compound, space group, functional, result
triclinic Sr₂AtO₆H, P1, r2SCAN, average Bader volume of Sr 17.3 Å^3; average Bader volume of At 11.4 Å^3; average Bader volume of O 15.8 Å^3; average Bader volume of H 1.9 Å^3
SrAg2RuF8, P2/m, r2SCAN, Ru–F nearest-neighbor distance 1.89 Å; Ag–F nearest-neighbor distance 2.36 Å; Sr–F nearest-neighbor distance 2.44 Å